Calculated properties

r2SCAN on r2SCAN+rVV10 geometries gives a Ru atom (bonded to 4 O, and to As of the surface) of intact adsorbed RuO4 on pristine In0.5Ga0.5As(110) (0.69 nm⁻² coverage) (remark: the alloy is an ordered stand-in; a bond of the surface opens; less sure, as electrons probably drifted into a level that the hole pulls down) a Bader charge on core-ionised Ru, counting the hole's positive charge of 1.15 e and a change in adsorbate Bader electron population from the ground state to the core-hole state (overestimates electron transfer) of 0.94. r2SCAN with a full core hole predicts that an O atom (neighbours Ga at 1.98 Å (which has 5 O), Ga at 1.99 Å (5 O), In at 2.08 Å (4 O)) in amorphous In-Ga mixed oxide with a molar In-to-Ga ratio of 1:5 (quenched structure 7, no defects, broadening of 1 eV, energy axis shifted so the ZnO peak matches experiment) (remark: such values missed their lab check; a learned potential made the glass) has an O K-edge XANES onset energy at σ = 0.25 Mb of 530.98 eV, a centre of gravity of the oxygen K-edge X-ray absorption spectrum over 528–548 eV of 538.71 eV, an E_peak (O K-edge XAS, peak 1 of 4) of 534.4 eV, an O K-edge absorption peak energy (2nd of 4 peaks) of 538.3 eV, an E_peak (O K-edge absorption, peak 3 of 4) of 540.9 eV and a X-ray absorption peak energy Ep (O K edge, 4th of 4 peaks) of 545.7 eV. r2SCAN-D4//ωB97X-D3(BJ) gives the gas-phase protolysis SiH2Cl2 + H2 → SiH3Cl + HCl (remark: the same calculation in ωB97M-V missed its lab check on activation energies) an enthalpy of activation at 298 K (singlet pathway, from separated reactants) of 202.0 kJ/mol. ωB97M-V/SMD//B3LYP-D4 with 12 explicit outer waters and a learned potential's vibrations gives the aqueous conversion of [Ru(C2H6O7P2)(H2O)4] (octahedral, singlet, ligand bound by 2 phosphoryl O, protonated at alcohol O and phosphoryl O ×2) to [Ru(C2H6O7P2)(H2O)5] (octahedral, singlet, ligand bound by 1 phosphoryl O, protonated at alcohol O and phosphoryl O ×2) (balanced by liquid water; ligand, in any protonation state: 1-hydroxyethane-1,1-diphosphonate) (remark: not checked against measurements; unsure by about 10 kJ/mol) a standard-state Gibbs free energy change (25 °C) of 18.0 kJ/mol. DD-PBE0 on HSE06 geometries predicts that V_Ga-S_N in wurtzite GaN [P63mc] (charge -1, spin 1/2, about C1 symmetry, nucleus: Ga with 4 N at 1.94 to 1.95 Å, 4.73 Å from the atom with the most spin) (remark: the isotropic part lacks core polarization) has an isotropic hyperfine parameter a(⁶⁹Ga) of 5.68 MHz and a ⁶⁹Ga anisotropic hyperfine parameter b (A∥ = a + 2b) of 2.11 MHz. DFT-HSE06 predicts that Cr_i-Zn_Si in diamond cubic Si (lowest-energy configuration for each charge state) has a (-/0) CTL above the VBM of 0.89 eV, a shift per unit pressure of the (0/-1) defect level measured from the valence band edge, ET − EV of 0 meV/GPa and a pressure derivative of the (0/-1) level depth below the conduction-band minimum of -18 meV/GPa. DFT-HSE06 gives V_O near the interface of nitrided SiO2 on Si(001) (site in the amorphous SiO2 film, 4.0 Å off interface 1, CN = 2 (Si)) (remark: one site in one model) a net spin magnetic moment in charge state +2 of 0.00 Bohr magnetons and a d(Si–Si), shortest across the vacancy in the +2 charge state of 4.89 angstrom. RPBE//rev-vdW-DF2 gives the reaction Co(acac)2* → Co(acac)* + acac* on Si-terminated CoSi2(111) precovered with 2.7 N(CH3)2 per nm² (1.49 nm² cell, acac: acetylacetonate) (remark: the reactant is unbound in this method, so this means little; the top lies below the separated reactants or products) a transition-state energy relative to the adsorbed reactant of -0.24 eV. DFT-r2SCAN gives a single Ni interstitial in bond-switching amorphous SiO2 of ordinary density (charge state +1, averaged over cells) (remark: the glass is a bond-switching model) a Ni Bader charge, initial configuration of migration of 0.77 e, a net spin moment at the start of migration of 1 Bohr magnetons, a closest-atom distance from Ni at the starting site for migration of 2.01 angstrom and a strain energy of the glass in the initial state of migration of 0.59 eV. DFT-r2SCAN predicts that an O atom (bonded to 3 In; 2.82 Å from the defect) at interstitial H (charge -1; as H on metal; nearest metals In at 1.8 Å, In at 2.1 Å, In at 2.8 Å, In at 2.9 Å and In at 3.5 Å) in amorphous In-Ga mixed oxide with a molar In-to-Ga ratio of 3:1 (remark: such values missed their lab check; a learned potential made the glass; usually not the lowest form at this charge) has a ¹⁷O quadrupole coupling constant (C_Q) of 3.14 MHz and an EFG asymmetry parameter η of 0.84. r2SCAN ΔSCF on r2SCAN+rVV10 geometries predicts that a surface O atom (bonded to 2 Ti, and to Si of the adsorbate; 0.1 Å above the adsorbate-free surface's top heavy atom) beside reacted SiF4 (split into F3Si (on O and Ti) and F (on Ti)) on bare TiO2 anatase (101) surface (0.86 nm⁻² coverage) (remark: its lab check passed, but had no case like this; other products may be lower) has an O 1s core ionization energy (relative to the vacuum level of the surface with no adsorbate, calibrated using one experimental peak) of 537.08 eV, an oxygen 1s core-electron binding energy shift (ΔCEBE) from the same level in the substrate of 1.50 eV, an O 1s initial-state shift vs. the substrate line of 0.22 eV and a relaxation contribution to the O 1s chemical shift with respect to the substrate peak of 1.28 eV. rev-vdW-DF2 gives the band of the skeletal bend at CH bonded to two C and Hf (the 2nd highest in wavenumber of 3 such; one mode per cell) at the reacting site after the step O-H* + Hf(MeCp)2Me(OMe) → O-Hf(MeCp)Me(OMe)* + MeCpH on α-cristobalite SiO2(101) surface with 4.9 single silanol groups per nm² (lateral cell size 1.6 nm²) (remark: not checked against measurements; the product may have lower forms) an infrared intensity I⊥ (per cell, field perpendicular to the surface plane) of 0.2 km/mol. PBEsol on HSE06 geometries gives the point defect Al_Y in cubic Y2O3 [Ia-3] (charge +2, spin 1, on the Y site with 6 O at a mean 2.28 Å, about C2 symmetry, nucleus: Y with 6 O at 2.22 to 2.43 Å, 2.24 Å from the atom with the most spin, mean of 2 alike) an integrated spin magnetization in the atom's Voronoi volume of -0.012 electrons. LAK on r2SCAN geometries predicts that an O atom (bonded to 1 In and 2 Ga; 2.91 Å from the defect) at an O vacancy (charge 0; the missing O was bonded to 2 In and 2 Ga; nearest metals Ga at 1.6 Å, In at 2.1 Å, Ga at 2.2 Å, In at 2.4 Å and Ga at 3.4 Å) in amorphous In-Ga mixed oxide with a molar In-to-Ga ratio of 2:1 (remark: such values missed their lab check; a learned potential made the glass; the structure isn't a minimum in HSE06) has a ¹⁷O quadrupole coupling constant (C_Q) of 5.94 MHz. G0W0@ωB97X-D3(BJ)//ωB97X-D3(BJ) predicts that gaseous ZnCl2(SMe2) (name: dichloro(dimethyl sulfide)zinc) has an ionisation energy of occupied level 1, counted from the highest, degenerate levels grouped of 10.2 eV. r2SCAN+rVV10//rev-vdW-DF2 gives Ni(EtCp)2 adsorbed on Ni/Si-terminated NiSi(111) precovered with 1.3 (EtCp) per nm² (simulation cell of 1.54 nm² in the surface plane) (remark: the same calculation in rev-vdW-DF2 missed its lab check on clean surfaces) an Ead (negative = bound) of -1.89 eV and a ΔE_ads relative to the clean surface (positive = weaker adsorption) of 0.14 eV. DD-PBE0 predicts that self-trapped holes (a peroxide at charge +2) in amorphous Ga-Zn oxide (Ga:Zn = 5:1) (on atoms within a few Å of an O site at the top of the valence band, originally bonded to Ga at 1.82 Å, Ga at 1.86 Å, Ga at 1.92 Å, Fermi level at the conduction band minimum, against the perfect film) (remark: a learned potential made the glass; not checked against measurements, and a related check on crystals missed; one site in one model) has a formation energy in charge state +2 of 6.33 eV. PBEsol on r2SCAN geometries predicts that Fe migration by the vacancy mechanism in TaB2 [P6/mmm] (on Ta's site, paired with a vacancy of Ta) has a Fe magnetic moment at the saddle point of 0 Bohr magnetons. ωB97M-V//ωB97X-D3(BJ) predicts that the gas-phase dissociative electron attachment e⁻ + TiCl3(Me-amd) → TiCl3 + Me-amd⁻ (Me-amd: N,N'-dimethylacetamidinato) (remark: not checked against measurements) has a thermochemical threshold at 0 K of 1.67 eV. r2SCAN+rVV10 predicts that the reaction SiH4 → SiH3* + H* (dissociative adsorption) on bare Au(111) facet (1.16 nm² slab cell) has a d(Si–H) at the TS (bond cleaved) of 2.05 angstrom and a lower bound on the imaginary vibrational wavenumber of the transition state of 335 cm⁻¹. DFT-r2SCAN gives a self-supporting film (orientation (111), thickness 3.1 nm) of Cu [Fm-3m] (thickness: 15 atomic layers, adsorbate: O (ordered, top side only), coverage: 9 atoms/nm²) (remark: magnetic here, unlike the bulk, perhaps spuriously) a geometry-optimised interlayer separation (layers 1 and 2 from the top) of 2.103 angstrom, a geometry-optimised interlayer separation (layers 2 and 3 from the top) of 2.063 angstrom and a geometry-optimised interlayer separation (layers 3 and 4 from the top) of 2.074 angstrom. ωB97M-V/C-PCM//B3LYP-D4 gives Si–O bond cleavage in Si(OH)3-OGa(OH)2(H2O) (gallium silicate cluster model) by HF in aqueous solution (1 M etchant, 3 more waters treated explicitly, associative channel) (remark: this method missed its lab check; includes the metal's uptake of water; the metal may hold too few waters; forms with a further bridge, which can be much lower, were left out) a Gibbs free energy of the reactant complex relative to the separated reactants at 25 °C of -14.8 kJ/mol. harmonic transition-state theory on RPBE//rev-vdW-DF2 gives the reaction TiI4* → TiI3* + I* on Al-terminated γ-TiAl(110) precovered with 3.7 CH3CH(CH2)CH3 per nm² (simulation cell of 1.37 nm² in the surface plane) (remark: the surface itself rearranges; the layer rearranges into a higher form than its reference, and a lower one may exist; may include a further rebuilding of the surface; may be too fast, as any rise to the separated fragments isn't counted; DFT didn't follow the whole path) a log10 of the reactive sticking coefficient at 300 °C, neglecting site blocking by the layer of -39.0. harmonic transition-state theory on RPBE//rev-vdW-DF2 predicts that Ir–O bond cleavage in adsorbed IrO on Ir(100), leaving Ir* and O* (remark: a much lower path may exist) has a log10 of the rate constant of the forward reaction in s⁻¹ at 200 °C of -8.4, a log10 of the rate constant of the forward reaction in s⁻¹ at 300 °C of -4.7, a log10 of the rate constant of the forward reaction in s⁻¹ at 400 °C of -2.1 and a base-10 logarithm of the per-site reverse rate constant in s⁻¹ at 300 °C and unit coverages of 5.7. CCSD(T)//ωB97X-D3(BJ) gives the gas-phase dissociative ionization e⁻ + Mg(EtCp)F → Mg(EtCp)⁺ + F + 2 e⁻ (remark: not checked against measurements) a thermochemical threshold at 0 K of 12.55 eV. HSE06 on r2SCAN geometries predicts that an In atom (bonded to 4 O and 1 H; to 5 O without the defect; 1.90 Å from the defect) at an O vacancy holding one H (charge +1; as H on metal; the missing O was bonded to 2 In and 2 Zn; nearest metals In at 1.9 Å, Zn at 2.0 Å, Zn at 2.2 Å, In at 3.0 Å and Ga at 3.0 Å) in amorphous InGaZnO_x (In/Ga/Zn molar ratio 1/1/4) (remark: such values missed their lab check, which had only other elements; a learned potential made the glass) has a ¹¹⁵In nuclear quadrupole coupling constant (C_Q) of 207 MHz. r2SCAN ΔSCF on HSE06+D3(BJ) geometries gives a W atom (bonded to 5 S at 2.37 to 2.41 Å; 2.4 Å from the defect's centre; 3.0 Å into the monolayer WS2 from the other interface) at an S vacancy (charge -1; spin moment 1 μB; 1.5 Å into the monolayer WS2 from the interface) in a stack of non-crystalline HfO2 on top of a single WS2 monolayer (remark: atoms' shifts narrowly missed their lab check; one small model of the interface; the mean of any spin-split line) a W 4f BE shift vs. the same atom without the defect of -0.85 eV. DFT-r2SCAN gives a Zn atom (bonded to 4 O; 2.89 Å from the defect) at interstitial H (charge -1; as a hydroxyl; nearest metals Zn at 2.5 Å, Zn at 2.6 Å, Zn at 2.7 Å, Zn at 2.8 Å and Zn at 2.9 Å) in amorphous In-Zn mixed oxide with a molar In-to-Zn ratio of 1:2 (remark: not checked against measurements; a learned potential made the glass; it may ionize in a larger cell; metals trap two of the electrons, and in HSE06 such forms are almost never as stable as charge +1; includes a lasting rearrangement of the glass; without the cell's charged background, about 0.2 eV higher per unit of positive charge; with the core hole its sign may differ) an initial-state zinc 1s core-electron binding energy minus its mean value in the film without defects of -0.17 eV and an initial-state ΔBE(Zn 1s) vs. the same atom without the defect of 0.10 eV. r2SCAN on r2SCAN+rVV10 geometries predicts that a surface Hf atom (bonded to 6 O, and to Cl of the adsorbate; 1.3 Å below the adsorbate-free surface's top heavy atom; one of 4 alike) beside reacted PCl3 (split into Cl2P (on Hf and O) and Cl (on Hf)) on bare monoclinic HfO2(-111) (coverage 0.76 per nm²) (remark: other products may be lower) has a ground-state Bader charge of Hf of 2.63 e, a Bader charge on core-ionised Hf, counting the hole's positive charge of 2.74 e and a full span of initial-state Hf 4f7/2 XPS shifts within the set of like atoms (highest − lowest) of 0.49 eV. r2SCAN ΔSCF gives a Ga atom (with a share of the trapped electrons; neighbours O at 1.87, 1.91 and 1.93 Å; nearest metal Ga at 2.49 Å; 2.54 Å from the defect) at interstitial H (charge -1; as a hydroxyl; nearest metals Ga at 2.5 Å, Zn at 2.6 Å, Zn at 2.8 Å, Zn at 2.8 Å and Ga at 3.1 Å) in amorphous Ga-Zn mixed oxide with a molar Ga-to-Zn ratio of 1:1 (remark: not checked against measurements; a learned potential made the glass; metals trap two of the electrons; includes a lasting rearrangement of the glass; without the cell's charged background, about 0.2 eV higher per unit of positive charge) a Ga 2p core-level binding energy shift relative to the Ga average in the defect-free film of -0.48 eV. DFT-r2SCAN predicts that (01-12) cleavage through a layer of interstitial H in LiTaO3 [R3c] (LiNbO3-type structure, 7.12 H per nm² or 2 per primitive surface cell, charge-neutral cell, cleaved between atomic planes 1.03 Å apart, Li-terminated on one side and O-terminated on the other) has a rigid decohesion energy at an opening of 0.25 Å of 0.215 J/m2, a rigid decohesion energy at an opening of 0.45 Å of 0.539 J/m2, a rigid decohesion energy at an opening of 0.65 Å of 0.878 J/m2, a rigid decohesion energy at an opening of 0.9 Å of 1.255 J/m2, a rigid decohesion energy at an opening of 1.4 Å of 1.786 J/m2 and a rigid decohesion energy at an opening of 2.2 Å of 2.174 J/m2. harmonic transition-state theory on RPBE//rev-vdW-DF2 predicts that the reaction Hf(CH3O)(MeCp)2N* → Hf(MeCp)2N* + CH3O* on Hf/N-terminated HfN(100) has a log10 of the rate constant of the forward reaction in s⁻¹ at 200 °C of 4.3, a log10 of the rate constant of the forward reaction in s⁻¹ at 300 °C of 6.0 and a log10 of the rate constant of the forward reaction in s⁻¹ at 400 °C of 7.1.